DFT results

Formula  System  Method  Remark  e$_{33}$ [C/m²]  e$_{31}$ [C/m²]  e$_{15}$ [C/m²]  Effective piezoelectric stress coefficient e$_{31}$,f of a clamped film [C/m²]
wurtzite AlN with In on 25% of the cation sites, with the dopants confined to every second basal plane  stress-free, Al36In12N48 cell, single domain  DFT (LDA)  not checked against measurements  1.26  -0.59  -0.42  -0.98
In-substituted wurtzite GaN (8.33% cation-site substitution)  (0001) growth plane, 0% biaxial strain, one quasi-random Ga$_{44}$In$_4$N$_{48}$ simulation cell, free of domain walls  DFT (LDA)  not checked against measurements  0.86  -0.48  -0.33  -0.71